BaRh3In2 in P6/mmm was studied in r2SCAN meta-GGA, where its compression modulus equals 105 GPa.

Re2O5(OH) in Amm2 was studied in r2SCAN meta-GGA, where its compression modulus equals 145 GPa.

BaAu2P4 in Fddd was studied in r2SCAN meta-GGA, where its compression modulus equals 46 GPa.

BaThAs2 in Fd-3m was studied in r2SCAN+rVV10, where its compression modulus equals 64 GPa.

Within DFT (PBE), ErRhSn in P-62m is found to have a compression modulus of 110 GPa.

Ni7As in Fm-3m was studied in DFT (PBE), where its compression modulus equals 187 GPa.

Within r2SCAN meta-GGA, Na2LiRu2P2 in I4/mmm is found to have a compression modulus of 41 GPa.

Within r2SCAN meta-GGA, pyrite-type nickel diselenide (spin-unpolarized) is found to have a compression modulus of 78 GPa.